Simulation summary

Task: estimate the RPBE result for Mn at the Σ5 (210)[001] symmetric tilt grain boundary in bcc Mo (1.13 solute atoms/nm²) (remark: the same calculation in r2SCAN missed its lab check).
Answer: segregation energy at the most stable site, relative to the most stable site in bulk Mo (negative = bound) -0.66 eV